DFT results

- MnPt6In (No. 123): PBEsol density 18.30 g/cm^3, mean nearest-neighbour (NN) spacing 2.738 Å, a 3.931 Å, c-axis lattice parameter 7.870 Å, ⟨d_NN⟩ (Pt site, 12-fold coordination) 2.781 Å
- Y3Fe3Sn (No. 63): MACE-MPA-0 (machine-learned potential) G_VRH 36.11 GPa, VRH-averaged elastic modulus E 92.52 GPa, polycrystalline Poisson's ratio ν (Hill average) 0.281, v_L (polycrystal) 4.344 km/s, transverse sound velocity v_t of the polycrystalline aggregate 2.396 km/s, θ_D^el 288.8 K
- Ag2CdSnSe2Te2 (Ama2): OFR2 (remark: doubtful: it includes the strain energy of another functional's geometry) E_f -0.20 eV per atom
- Na4Si3Ge (Pmm2), +1% biaxial strain in the (010) plane, other dimensions held: WC N(E) within ~0.2 eV of E_F 0.268 states/eV per atom
- La3Fe2O7 (I4/mmm): MACE-MPA-0 (machine-learned potential) volume 13.3 Å³/atom
- Ca2Ga2O5 (Ima2): PBEsol+D3(BJ) computed min. direct gap 2.306 eV
- Ni3AgCuGa3 (Pmm2), at 4 GPa: LDA computed VBM–CBM gap 0.00 eV
- Ti2SiPTe2 (No. 115): rVV10 E_f -0.63 eV per atom